Simulation summary

PBEsol+DMFT at 600 K gives spinel manganese chromite a magnetic-ion contribution to the states at the poorer edge of that gap of 77 %.

r²SCAN+U fit to orders predicts that NiFe2TiO6 [R3] (transition: Curie) has a Weiss constant from a fit to ordered spin states of -152 K and a magnon band width W_mag (fit to spin configurations) of 97 meV.

r2SCAN gives TcPbO3 [R-3c, #167] an E_form of -1.50 eV atom⁻¹.

r2SCAN gives CoO2 (cobalt dioxide) [C2/m, #12] a ρ of 4.93 g/cm3 and a cohesive energy (E_coh) of 4.47 eV atom⁻¹.

r²SCAN+U gives MoHfBa2O6 [P4/mmm, #123] a maximum on-site magnetic moment of 1.13 μB, a volume magnetization μ_0M of 0.00 T and an energy advantage of parallel spin alignment over the best alternative arrangement of -22.2 meV per magnetic atom.

r2SCAN predicts that KBa2Cd2Pb4 [Cmcm] (no spin) has a V/N of 37.3 A^3/atom.

PBE gives LiTi2N3 [Cmcm] a total magnetic moment per atom of 0.00 Bohr magnetons per atom.

r2SCAN predicts that ZrIr2Be [Fm-3m] has a V/N of 14.7 A^3/atom.

r2SCAN gives PaFe4P12 [Im-3] a maximum on-site magnetic moment of 0.77 μB, a volume magnetization μ_0M of 0.05 T and an energy advantage of parallel spin alignment over the best alternative arrangement of 5 meV per magnetic atom.

r2SCAN predicts that VSiAs [P4/nmm] has a V/N of 14.2 A^3/atom.

r2SCAN gives Ru2NiSr3O9 [C2/c, #15] a maximum on-site magnetic moment of 1.56 μB, a volume magnetization μ_0M of 0.00 T and an energy advantage of parallel spin alignment over the best alternative arrangement of -38 meV per magnetic atom.

r²SCANh predicts that Tl2PbGeSe4 [I-42m] has an E_form of -0.49 eV atom⁻¹.

r2SCAN gives pyrite-type magnesium peroxide an E_form of -1.87 eV atom⁻¹. In the lab, MgO2 (Pa-3) shows a formation enthalpy of -148.9 kcal/mol (298 K).

the learned potential PET-OMATPES, at its own relaxed structure and not DFT's predicts that MnNiC2N2 [P3m1, #156] has a volume V after geometry optimisation with a machine-learned force field of 10.58 A^3/atom, a MLIP formation energy (MLIP-relaxed structures) of 0.121 eV atom⁻¹ and an energy relative to competing phases from a machine-learning potential at its own optimized geometries of 336 meV per atom.

r2SCAN predicts that CoCsF3 [R-3m, #166] has a theoretical band gap of 1.69 eV.

PBE gives SnPd4 [I4/m, #87] a ρ of 11.16 g/cm3, a cohesive energy (E_coh) of 4.01 eV atom⁻¹ and a Fermi-level density of states of 0.51 per eV per atom.